PBEsol predicts that YScIn₂N₄(010) surface (P2₁/m, #11) (thickness t = 8.3 Å) has a calculated band gap of 0.00 eV.